First-principles data

PBE0@PBE predicts that tin(IV) oxide (SnO2) (P3121, No. 152) has a calculated band gap of 4.02 eV. When SnO2 (rutile, P42/mnm) is measured, the band gap is 3.7 eV.
optB88-vdW predicts that Sb substituting for Ru in 4H-BaRuO3 (P63/mmc) (1 in 8) (remark: doubtful: it includes the strain energy of another functional's geometry) has a substitution energy of 0.71 eV.
GGA-PBEsol predicts that Li4Zn4AsP3 (P-43m, No. 215) has a bulk modulus of 68 GPa.
PBEsol+D3(BJ) predicts that BiSbI6 (R3, No. 146) has a hole mass (harmonic mean over directions) of 1.232 m_e.
PBE+D3(BJ) gives a sheet of WSTe (P63mc, No. 186) (3-layer-thick film) a mean distance to the nearest neighbour of 2.522 Å, a height between the outermost atoms of 16.32 Å and a mean spacing of the layers of 6.456 Å.
LDA predicts that the intermetallic Mg2LaNi (001) surface (Cmcm, No. 63) (4.1 Å slab) (remark: doubtful: it includes the strain energy of another functional's geometry) has a surface energy of 1.10 J/m².
GGA-PBE gives Va_Pt⁰ (site 2 of 3) in intermetallic IrPt7 (Cmmm, No. 65) (supercell size: 32 atoms) a density of states within about 0.4 eV of the Fermi level of 1.445 states/eV per atom.
GGA-PBE gives the (100) surface of RuCoNiSi6 (ruthenium cobalt nickel silicide) (Imm2, No. 44) (5.7 Å slab) a density of states within about 0.2 eV of the Fermi level of 0.398 states/eV per atom.
GGA-PBEsol predicts that Al3In2As3Sb2 (Cm, No. 8) has a volume of 27.3 Å³ per atom.
GGA-PBEsol predicts that the MnP-type palladium monosilicide (100) surface (11.1 Å slab) has a work function of 4.88 eV.
GGA-PBEsol gives Mg3CdF8 (Cmmm) a lattice constant a of 6.685 Å, a lattice constant b of 6.769 Å, a lattice constant c of 6.350 Å, a density of 3.899 g/cm³, a mean distance to the nearest neighbour of 2.011 Å and a mean distance from F to its 3 nearest neighbours of 2.060 Å.
r²SCAN gives the (001) surface of rock-salt YAs (Fm-3m) (5.8 Å film) (remark: doubtful: the gap is so narrow that the bands may be crossed or inverted) a calculated smallest direct gap of 0.121 eV.
RPBE gives the (100) surface of CuMgS2 (copper magnesium sulfide) (C2/m, No. 12) (13.3 Å slab) a calculated band gap of 0.00 eV.
GGA-PBEsol predicts that In2GaAsSb2 (P3m1, No. 156) (remark: doubtful: it includes the strain energy of another functional's geometry) has a formation energy of -0.10 eV per atom.
PBE0@PBE predicts that O_i⁰ in K2PtC2 (potassium platinum carbide) (P-3m1, No. 164) (supercell size: 30 atoms) has a calculated widest gap near the Fermi level of 2.164 eV and a calculated gap between filled and empty levels of 2.164 eV.
GGA-PBE gives AlBP2 (P-4m2, No. 115) (remark: doubtful) a static dielectric constant of 11.1.